* indium gallium nitride (In5GaN6) in Cm, +0.8% uniaxial strain along [001]: GFN1-xTB (tight binding) elastic strain energy 0.244 meV/atom, uniaxial stress (tension positive) 0.601 GPa
* K2NiF4-type HfSr2O4, +0.8% biaxial strain in the (100) plane: MACE-MPA-0 (machine-learned potential) elastic strain energy 1.701 meV/atom, mean in-plane stress (negative in compression) 2.160 GPa
* L12 Pt3Ti in Pm-3m, -0.5% biaxial strain in the (110) plane: MEAM (force field) elastic strain energy 0.874 meV/atom, mean in-plane stress (negative in compression) -1.832 GPa
* GeSnSi4N8 in P1, +2.4% uniaxial strain along [100]: GFN1-xTB (tight binding) elastic strain energy 4.596 meV/atom, uniaxial stress (tension positive) 5.501 GPa